[PBE0-D3(BJ)//ωB97X-D3(BJ)] gas-phase dissociative electron attachment e⁻ + Ni(dmamp)2 → Ni(dmamp)⁻ + dmamp, dmamp: 1-dimethylamino-2-methyl-2-propoxo (remark: not checked against measurements; the double hybrid and the other functionals disagree; a ground state's spin is unsure): thermochemical threshold at 0 K = 3.88 eV
[LAK on r2SCAN geometries] glassy In2O3, O atom (bonded to 4 In at 2.12 to 2.52 Å), defect-free, quenched sample 4 (remark: such values missed their lab check; a learned potential made the glass): electric quadrupole coupling constant C_Q of the O-17 nucleus = -3.40 MHz
[r2SCAN+rVV10//rev-vdW-DF2] reaction Ni(CH2CHCH2)2(g) + 2 SiH3N(CH3)2(g) → NiSi2(s) + 2 CH3NCH2(g) + 3 C2H2(g) + 6 H2(g) (remark: this method missed its lab check, putting depositions too far uphill): reaction energy (electronic) = 8.50 eV, free energy change of the reaction at 200 °C, 1 bar of each gas = 2.42 eV, free energy change of the reaction at 300 °C, 1 bar of each gas = 1.38 eV, free energy change of the reaction at 400 °C, 1 bar of each gas = 0.32 eV
[harmonic transition-state theory on rev-vdW-DF2] loss of one I atom from adsorbed SiBr2I2 to the surface, forming SiBr2I* and I*, on Si-terminated MoSi2(112) in the tetragonal phase (remark: this method missed its lab check on barriers; an adsorbate has partly split): log10 of the rate constant of the forward reaction in s⁻¹ at 200 °C = 6.5, log10 of the rate constant of the forward reaction in s⁻¹ at 300 °C = 7.5, log10 of the rate constant of the forward reaction in s⁻¹ at 400 °C = 8.2
[rev-vdW-DF2] AlN(10-10) with all Al on-top sites singly occupied by NH2 and all N on-top sites by H, band of the Al-N stretch of NH2 bonded to Al (mixed with the motion of the slab's own bonds; one mode per cell) at the reacting site after the step N-H* + Hf(NEtMe)4 → N-Hf(NEtMe)3* + HNEtMe, 0.9 nm² cell (remark: the product may have lower forms): harmonic wavenumber = 702 cm⁻¹
[RPBE + Boltzmann transport] SrCu2Ga in R-3m (remark: the same calculation in r2SCAN missed its lab check): ρ_ph along the a axis at 295 K = 11.7 micro-ohm cm, phonon-limited electrical resistivity along c at 295 K = 77.0 micro-ohm cm, direction-averaged phonon-limited resistivity at 295 K = 16.3 micro-ohm cm
[r2SCAN on r2SCAN+rVV10 geometries] α-cristobalite SiO2(101) with 4.9 single silanols per nm², C atom (in C13H17Hf; bonded to 3 C and Hf; one of 2 alike) of the adsorbed product of the step O-H* + Hf(MeCp)2Me(OMe) → O-Hf(MeCp)2Me* + MeOH, coverage 0.61 per nm² (remark: the product may have lower forms): Bader atomic charge q(C) in the electronic ground state = -0.11 e, Bader charge of C with the core hole (hole charge included) = -1.27 e, number of electrons gained by the adsorbate on core-hole formation from Bader analysis, which overestimates the charge transfer = 0.08
[r2SCAN-D4//ωB97X-D3(BJ)] the gas-phase dissociation GaHMeCl → GaHMe + Cl (remark: not checked against measurements): BDE(0 K) = 4.62 eV
[HISS] sapphire (aluminum oxide), point defect Fe(Al), net spin 4 μB at charge -1 and 3 μB at charge -2: ΔQ (-1/-2) = 1.51 amu^½ Å, peak atomic displacement for the -1/-2 charge-state pair = 0.13 Å
[B2GP-PLYP-D3(BJ)//ωB97X-D3(BJ)] reaction In(OAc)(g) + e⁻ → In(g) + OAc⁺(g, rearranged) + 2e⁻ (remark: not checked against measurements): thermochemical threshold at 0 K = 12.02 eV
[PBE0-D3(BJ)//ωB97X-D3(BJ)] gas-phase DEA reaction CF2BrCF2Br + e⁻ → CF2BrCFBr + F⁻, parent molecule: 1,2-dibromotetrafluoroethane (remark: not checked against measurements): thermochemical threshold at 0 K = 1.48 eV
[DFT-PBEsol] (2×1)-reconstructed Si(100) surface with each dimer capped by one NH2 and one H and all NH2 on the same side of the row, band of the wag of NH2 bonded to Si (mixed with the Si-N stretch of NH2 bonded to Si; 4 modes per cell) at the reacting site before the step N-H* + MoO2Cl2 → N-MoO2Cl* + HCl, 1.2 nm² cell (remark: not checked against measurements; rough, from few k-points): sum of the two in-plane components of the infrared intensity per cell = 860 km/mol
[ωB97X-D3(BJ)] gaseous W(O)H2⁺, doublet, cation of: dihydridooxotungsten: zero-point energy = 0.461 eV
[DD-PBE0] substitutional Cl at the O site in a-InGaZnO with In:Ga:Zn = 1:3:6, at an O site originally bonded to Ga at 1.85 Å, Zn at 1.96 Å, Zn at 2.05 Å, In at 2.63 Å (remark: a learned potential made the glass; not checked against measurements; one site in one model): ΔE for filling V_O with ½Cl2 (q = 0 → +1, E_F = E_CBM, negative if favorable) = -1.44 eV, ΔE for filling V_O with ½Cl2 (q = +2 → +1, E_F = E_CBM, negative if favorable) = -2.30 eV
[DFT (r2SCAN)] GeSi3 in P-4m2, As on Si's site, an ordered alloy, on the 2g site with 2 Si + 2 Ge neighbours at a mean 2.38 Å (remark: may be far off, from a poor partition): Bader charge on As for defect charge state q = +1 = -0.81 e
[DFT (r2SCAN)] amorphous In-Ga-Zn-O (In:Ga:Zn = 1:1:2), Ga atom (neighbours O at 1.82, 1.86 and 1.86 Å; nearest metal Zn at 2.88 Å; 1.59 Å from the defect) with the most spin in its sphere at an O vacancy (charge +1; the missing O was bonded to 1 Ga and 3 Zn; nearest metals Ga at 1.6 Å, Zn at 2.0 Å, Zn at 2.1 Å, Zn at 2.3 Å and Zn at 3.3 Å) (remark: not checked against measurements; a learned potential made the glass; this method's Ga and In couplings were 30 to 70% too small in two measured radicals; the isotropic part lacks core polarization; this form is never the stable one in HSE06): isotropic hyperfine parameter for ⁶⁹Ga = 1183 MHz, principal ⁶⁹Ga hyperfine coupling constant of smallest magnitude = 1121 MHz, intermediate-magnitude principal component of the gallium-69 hyperfine interaction = 1124 MHz, principal ⁶⁹Ga hyperfine coupling constant of largest magnitude = 1305 MHz
[r2SCAN+rVV10] freestanding polar orthorhombic (Pmn2_1) HfO2 (011) slab with 5 cation layers, indexed on a 3.4 × 5.1 × 3.8 Å cell, at +1.5% biaxial strain, bare (remark: not checked against measurements): average bond length of 2-fold coordinated O at the negative polar surface = 2.03 Å, average Bader charge of O bonded to 2 cations at the negative polar face = -1.30 e, average bond length of 3-fold coordinated O at the negative polar surface = 2.18 Å, average Bader charge of O bonded to 3 cations at the negative polar face = -1.34 e, average bond length of 4-fold coordinated O at the negative polar surface = 2.20 Å, average Bader charge of O bonded to 4 cations at the negative polar face = -1.33 e
[HISS] 4H-silicon carbide, point defect Ir(i), net spin 1 μB at charge 0 and 0 μB at charge -1 (remark: such values missed their lab check): emission FWHM at 0 K for electron capture in charge state 0 = 0.34 eV, emission linewidth at 0 K for hole capture by the -1 charge state = 0.31 eV
[ωB97X-D3(BJ)] gaseous SnH3I, name: trihydridoiodotin: net Hirshfeld charge on the Sn atom = 0.37 e, Hirshfeld net atomic charge on each hydrogen = -0.07 e, net Hirshfeld charge on the I atom = -0.15 e
[ωB97M-V//ωB97X-D3(BJ)] gas-phase silylation Co(tmeda)Cl2 + SiH4 → Co(tmeda)(SiH3)Cl + HCl, tmeda: tetramethylethylenediamine: Eckart κ(T) for the highest transition state at T = 100 °C = 1.4, Eckart κ(T) for the highest transition state at T = 200 °C = 1.3, Eckart κ(T) for the highest transition state at T = 300 °C = 1.2, Eckart κ(T) for the highest transition state at T = 400 °C = 1.1
[optB88-vdW//rev-vdW-DF2] adsorbed NH3 on the Al/Sc-terminated (111) surface of Al3Sc, 1.16 nm² cell (remark: not checked against measurements): mean adsorption energy (per adsorbate, negative for favorable adsorption) at a surface density of 0.9 nm⁻² = -1.04 eV, mean adsorption energy (per adsorbate, negative for favorable adsorption) at a surface density of 3.4 nm⁻² = -0.91 eV, mean adsorption energy (per adsorbate, negative for favorable adsorption) at a surface density of 4.3 nm⁻² = -0.75 eV, mean adsorption energy (per adsorbate, negative for favorable adsorption) at a surface density of 5.2 nm⁻² = -0.63 eV
[DFT (r2SCAN)] missing oxygen atom in a low-density amorphous InGaZnO4 network of 4.75 g/cm³, mean over O sites bonded to 2 Ga + 1 Zn (remark: a learned potential made the glass; not checked against measurements): energy relative to the mean O site, charge state +2 = 0.19 eV
[hybrid DFT (HSE06)] Zn and Zr co-doped wurtzite AlN (16.7% and 16.7% of cation sites, respectively), stress-free, one quasi-random Al32Zn8Zr8N48 cell, single domain (remark: the same calculation in r2SCAN+rVV10 missed its lab check): d33 = 12.6 pm/V, d31 = -4.8 pm/V, d15 = -3.2 pm/V, effective d33,f of a film clamped by its substrate, along c = 8.11 pm/V
[r2SCAN-D4//ωB97X-D3(BJ)] gas-phase dissociative ionization e⁻ + SnMe3(OiPr) → SnMe3 + OiPr⁺ (rearranged) + 2 e⁻ (remark: not checked against measurements): thermochemical threshold at 0 K = 9.03 eV